formula, system, method, remark, shortest S_ads–Si_surf bond distance [angstrom]
"atomic S adsorbed on bare CoSi2(111), ending in a Si-Co-Si trilayer", coverage of 0.91 nm⁻², RPBE, a bond of the surface opens, 2.35